Simulation summary

compound	space group	case	theory	remark	formation energy [eV per atom]
Zr₂Ti₂CrN₅	I4/mmm	-	HSE06	doubtful: it includes the strain energy of another functional's geometry	-1.54
SrCaAuAg	F-43m	-	rVV10	doubtful: it includes the strain energy of another functional's geometry	-0.57
MnPd₂Au	P4/mmm	-	HSE06	-	-0.55
YScCSe	R3m	-	PET-OMat-S (machine-learned potential)	-	-1.13
Sr4MgZnSb3As	Cm	-	MACE-MPA-0+D3(BJ) (machine-learned potential)	-	-0.89
MgSc₆Ir₅	Immm	-	r2SCAN	-	-0.98
Sc₃AuAl₂	P4/mmm	-	PBEsol	-	-0.58
ScTiGe₄	Amm2	-	r2SCAN	-	-0.50
IrRh₅Sn₈	P1̄	-	SevenNet-0 (machine-learned potential)	-	-0.48
PtTeSe₄	P1̄	ultrathin sheet, 1-layer-thick film	PET-OMat-S+D3(BJ) (machine-learned potential)	-	-0.04
BaInP	P4/nmm	-	PET-OMAD-S (machine-learned potential)	-	-0.65
Mo₂SSe₂Te	C2/m	ultrathin sheet, 1-layer-thick film	LDA	doubtful: it includes the strain energy of another functional's geometry	-0.61